Calculated properties

r2SCAN predicts that Ca3MgIn3 (C2/m) has an average net Bader charge per Ca atom of 1.35 e, an average net Bader charge per Mg atom of 1.22 e and an average net Bader charge per In atom of -1.76 e.

r2SCAN predicts that BaAs₂O₆ (P6₃/mcm, #193) has an average net Bader charge per Ba atom of 1.70 e, an average net Bader charge per As atom of 2.86 e and an average net Bader charge per O atom of -1.24 e.

r2SCAN+rVV10 gives C₁₀H₁₀LiNO₃ (C2, #5) an average net Bader charge per Li atom of 0.90 e, an average net Bader charge per C atom of 0.33 e, an average net Bader charge per O atom of -1.31 e, an average net Bader charge per N atom of -1.30 e and an average net Bader charge per H atom of 0.10 e.

r2SCAN+U predicts that NaCuRhCl6 (C2/c) has an average net Bader charge per Na atom of 0.89 e, an average net Bader charge per Cu atom of 1.05 e, an average net Bader charge per Rh atom of 1.05 e and an average net Bader charge per Cl atom of -0.50 e.

r2SCAN gives Zr8Cu (I4/mmm) an average net Bader charge per Zr atom of 0.17 e and an average net Bader charge per Cu atom of -1.32 e.

r2SCAN gives La5O4F7 (C2) an average net Bader charge per La atom of 2.25 e, an average net Bader charge per O atom of -1.36 e and an average net Bader charge per F atom of -0.83 e.

r2SCAN+rVV10 gives La2Sb (I4/mmm) an average net Bader charge per La atom of 0.92 e and an average net Bader charge per Sb atom of -1.84 e.

r2SCAN+U predicts that GaVO2 (C2/m) has an average net Bader charge per Ga atom of 0.67 e, an average net Bader charge per V atom of 1.92 e and an average net Bader charge per O atom of -1.29 e.

r2SCAN predicts that thallium lutetium niobium chloride (TlLuNb₆Cl₁₈) (R3, #146) has an average net Bader charge per Tl atom of 0.82 e, an average net Bader charge per Lu atom of 2.16 e, an average net Bader charge per Nb atom of 1.39 e and an average net Bader charge per Cl atom of -0.63 e.

r2SCAN predicts that BaCaAg10 (Pmmm) has an average net Bader charge per Ba atom of 1.30 e, an average net Bader charge per Ca atom of 1.47 e and an average net Bader charge per Ag atom of -0.28 e.

r2SCAN predicts that the Sc-Mg-Pd-In compound ScMgPd₄In₂ (R3̄m, #166) has an average net Bader charge per Sc atom of 1.64 e, an average net Bader charge per Mg atom of 1.61 e, an average net Bader charge per Pd atom of -1.00 e and an average net Bader charge per In atom of 0.37 e.

r2SCAN+rVV10 gives PtC₁₀N₂H₈Cl₂F₂ (P1̄, #2) an average net Bader charge per N atom of -1.26 e, an average net Bader charge per H atom of 0.13 e, an average net Bader charge per Pt atom of 0.73 e, an average net Bader charge per C atom of 0.32 e, an average net Bader charge per Cl atom of -0.53 e and an average net Bader charge per F atom of -0.69 e.